According to DFT (LDA), zinc-blende AlP (F-43m, No. 216) (sheared by +3.38% between the [110] and [001] axes) has a calculated energy gap of 1.24 eV. In experiments on unstrained AlP (F-43m), the band gap is 2.45 eV (300 K).
According to DFT (PBE), CdHgS2 (P3m1) has a calculated energy gap of 0.22 eV.
At the DFT (PBE) level, tetragonal PbSi2Ge3 (I-4m2, No. 119) shows a ΔEf of 0.17 eV/atom.
According to DFT (PBEsol), triclinic CuMnO2 (P-1, No. 2) (under biaxial strain of +4.5% in the (001) plane, other dimensions fixed) (remark: doubtful) has a directionally averaged hole effective mass (harmonic mean) of 3.722 m0.